Calculated properties

According to DFT (r2SCAN), aluminum silicon lanthanum hafnium oxynitride glass (Si/(Al+Si+La+Hf) = 0.19, La/(Al+Si+La+Hf) = 0.18, Hf/(Al+Si+La+Hf) = 0.14, N/(N+O) = 0.23) (remark: a learned potential made the glass) has a static k value of 14.508.
At the r²SCAN+rVV10 level, B0.49Ge0.39Si0.12O1.75 glass (remark: a learned potential made the glass) shows a gravimetric density of 2.752 g/cc, an elastic modulus (E) of 38.579 GPa, a mean number of nearest neighbours around a cation of 3.527, an average bond length d_avg of 1.574 Å and a formation energy relative to the pure elements of -2.222 eV atom⁻¹.
At the r²SCAN+rVV10 level, Se-Sb glass (25 at.% Sb, balance Se) (remark: a learned potential made the glass) shows a constant-volume specific heat (harmonic approximation, 100 K) of 0.211 J/g·K, a constant-volume specific heat (harmonic approximation, 150 K) of 0.242 J/g·K, a constant-volume specific heat (harmonic approximation, 200 K) of 0.257 J/g·K, a constant-volume specific heat (harmonic approximation, 250 K) of 0.264 J/g·K, a constant-volume specific heat (harmonic approximation, 300 K) of 0.268 J/g·K and a constant-volume specific heat (harmonic approximation, 400 K) of 0.272 J/g·K.
According to r²SCAN+rVV10, Al0.56Si0.3La0.14O1.65 glass (remark: a learned potential made the glass; this method failed its lab check; its conductivities tend to be low) has a thermal conductivity (Allen-Feldman, 100 K) of 0.423 W m⁻¹ K⁻¹, a thermal conductivity (Allen-Feldman, 150 K) of 0.628 W m⁻¹ K⁻¹, a thermal conductivity (Allen-Feldman, 200 K) of 0.781 W m⁻¹ K⁻¹, a thermal conductivity (Allen-Feldman, 250 K) of 0.892 W m⁻¹ K⁻¹, a thermal conductivity (Allen-Feldman, 400 K) of 1.08 W m⁻¹ K⁻¹ and a thermal conductivity (Allen-Feldman, 500 K) of 1.14 W m⁻¹ K⁻¹.